When the reaction Ru(dmpd)2* + H* → Ru(dmpd)* + Hdmpd* on Ru(10-15) (Hdmpd: 2,4-dimethyl-1,3-pentadiene, dmpd: 2,4-dimethylpentadienyl) is calculated with harmonic transition-state theory on r²SCAN+rVV10//rev-vdW-DF2 (remark: the same calculation in rev-vdW-DF2 missed its lab check on barriers; only an estimate, as no saddle converged), the common logarithm of the rate constant of the forward reaction in s⁻¹ per site, at 200 °C and unit coverages is -4.6, the common logarithm of the rate constant of the forward reaction in s⁻¹ per site, at 300 °C and unit coverages is -1.4, the common logarithm of the rate constant of the forward reaction in s⁻¹ per site, at 400 °C and unit coverages is 0.9 and the log10 of the backward rate constant in site⁻¹ s⁻¹ at 300 °C and unit coverages is -15.4.
We ran harmonic transition-state theory on r²SCAN+rVV10//rev-vdW-DF2 on the formation of Ir* and F* from IrF* on the Ir(111) surface with Si preadsorbed at an areal density of 16.5 nm⁻² (1.03 nm² cell) (remark: the same calculation in rev-vdW-DF2 missed its lab check on clean surfaces' barriers; the surface itself rearranges; the layer rearranges into a lower form than its reference; the layer has a lower arrangement that the search missed; the barrier may be far too high, as the path may not begin at the reactant's lowest pose; counts from the reactant's rearranged layer; the top may be too high, as its layer is in a higher form than the reactant's; the layer is metastable) and found that its log10 k_fwd (s⁻¹) at 200 °C is 5.4, its log10 k_fwd (s⁻¹) at 300 °C is 6.6 and its log10 k_fwd (s⁻¹) at 400 °C is 7.5.
We ran harmonic transition-state theory on RPBE//rev-vdW-DF2 on WCl5* + Zn* → WCl4* + ZnCl* on W(110) (remark: only an estimate, as no saddle converged) and found that its common logarithm of the rate constant of the forward reaction in s⁻¹ per site, at 200 °C and unit coverages is 11.6, its common logarithm of the rate constant of the forward reaction in s⁻¹ per site, at 300 °C and unit coverages is 11.7, its common logarithm of the rate constant of the forward reaction in s⁻¹ per site, at 400 °C and unit coverages is 11.8 and its log10 of the backward rate constant in site⁻¹ s⁻¹ at 300 °C and unit coverages is 8.7.
We ran harmonic transition-state theory on optB88-vdW//rev-vdW-DF2 on CHOH* → CH* + OH* on Mo(321) (remark: the same calculation in rev-vdW-DF2 missed its lab check on barriers) and found that its log10 k_fwd (s⁻¹) at 200 °C is 11.2, its log10 k_fwd (s⁻¹) at 300 °C is 11.6, its log10 k_fwd (s⁻¹) at 400 °C is 11.9 and its log10 of the backward rate constant in site⁻¹ s⁻¹ at 300 °C and unit coverages is -9.8.
We ran harmonic transition-state theory on r²SCAN+rVV10//rev-vdW-DF2 on scission of surface-bound CHNH into surface-bound CH and NH on the Al/Rh termination of RhAl(110) (remark: the same calculation in rev-vdW-DF2 missed its lab check on barriers) and found that its log10 k_fwd (s⁻¹) at 200 °C is -1.9, its log10 k_fwd (s⁻¹) at 300 °C is 0.7, its log10 k_fwd (s⁻¹) at 400 °C is 2.6 and its log10 of the backward rate constant in site⁻¹ s⁻¹ at 300 °C and unit coverages is 1.1.
We ran harmonic transition-state theory on r²SCAN+rVV10//rev-vdW-DF2 on the reaction Rh(hfac)* + O* → Rh* + CF3C(O)2CHC(CF3)O* on Rh(111) (hfac: hexafluoroacetylacetonate) (remark: the same calculation in rev-vdW-DF2 missed its lab check on barriers; the saddle is only one stage's, and another may be higher; DFT didn't follow the whole path; the slab's lower magnetic state isn't used) and found that its common logarithm of the rate constant of the forward reaction in s⁻¹ per site, at 200 °C and unit coverages is -4.2, its common logarithm of the rate constant of the forward reaction in s⁻¹ per site, at 300 °C and unit coverages is -1.3, its common logarithm of the rate constant of the forward reaction in s⁻¹ per site, at 400 °C and unit coverages is 0.8 and its log10 of the backward rate constant in site⁻¹ s⁻¹ at 300 °C and unit coverages is 7.5.
We ran harmonic transition-state theory on RPBE//rev-vdW-DF2 on TiI* dissociation to Ti* and I* on the Al-terminated Al3Ti(110) surface and found that its log10 k_fwd (s⁻¹) at 200 °C is 2.2, its log10 k_fwd (s⁻¹) at 300 °C is 4.0, its log10 k_fwd (s⁻¹) at 400 °C is 5.2 and its log10 of the backward rate constant in site⁻¹ s⁻¹ at 300 °C and unit coverages is 11.6.
We ran harmonic transition-state theory on r²SCAN+rVV10//rev-vdW-DF2 on the elementary step SiH4(ads) + Br(ads) → SiH3(ads) + HBr(ads) on tetragonal MoSi2(112) with Si termination (remark: the same calculation in rev-vdW-DF2 missed its lab check on barriers) and found that its common logarithm of the rate constant of the forward reaction in s⁻¹ per site, at 200 °C and unit coverages is -2.8, its common logarithm of the rate constant of the forward reaction in s⁻¹ per site, at 300 °C and unit coverages is -0.3, its common logarithm of the rate constant of the forward reaction in s⁻¹ per site, at 400 °C and unit coverages is 1.4 and its log10 of the backward rate constant in site⁻¹ s⁻¹ at 300 °C and unit coverages is 6.3.
We ran harmonic transition-state theory on optB88-vdW//rev-vdW-DF2 on SiHF3* dissociation into SiF3* and H* on the Si-terminated C49-TiSi2(021) surface (a < c < b) (remark: the same calculation in rev-vdW-DF2 missed its lab check on barriers; the saddle is mainly another motion than the bond's breaking) and found that its log10 k_fwd (s⁻¹) at 200 °C is 9.0, its log10 k_fwd (s⁻¹) at 300 °C is 9.4, its log10 k_fwd (s⁻¹) at 400 °C is 9.7, its log10 of the backward rate constant in site⁻¹ s⁻¹ at 300 °C and unit coverages is 3.9 and its log10 of the reactive uptake coefficient per gas-surface collision at T = 300 °C is -3.6.
We ran harmonic transition-state theory on r²SCAN+rVV10//rev-vdW-DF2 on the reaction SiFCH3* → SiCH3* + F* on Si-terminated IrSi(011) (axes b < a < c) (remark: the same calculation in rev-vdW-DF2 missed its lab check on barriers) and found that its log10 k_fwd (s⁻¹) at 200 °C is 7.7, its log10 k_fwd (s⁻¹) at 300 °C is 8.6, its log10 k_fwd (s⁻¹) at 400 °C is 9.2 and its log10 of the backward rate constant in site⁻¹ s⁻¹ at 300 °C and unit coverages is 8.6.
We ran harmonic transition-state theory on rev-vdW-DF2 on the reaction H2O* + Cl* → HCl* + OH* on Ni(111) (remark: this method missed its lab check on barriers) and found that its common logarithm of the rate constant of the forward reaction in s⁻¹ per site, at 200 °C and unit coverages is 0.3, its common logarithm of the rate constant of the forward reaction in s⁻¹ per site, at 300 °C and unit coverages is 2.5, its common logarithm of the rate constant of the forward reaction in s⁻¹ per site, at 400 °C and unit coverages is 4.1 and its log10 of the backward rate constant in site⁻¹ s⁻¹ at 300 °C and unit coverages is 11.8.
When the reaction TaH(Cp)* → Ta(Cp)* + H* on N-terminated ε-TaN(10-11) is calculated with harmonic transition-state theory on rev-vdW-DF2 (remark: this method missed its lab check on barriers), the log10 k_fwd (s⁻¹) at 200 °C is 8.0, the log10 k_fwd (s⁻¹) at 300 °C is 8.9, the log10 k_fwd (s⁻¹) at 400 °C is 9.6 and the log10 of the backward rate constant in site⁻¹ s⁻¹ at 300 °C and unit coverages is 8.1.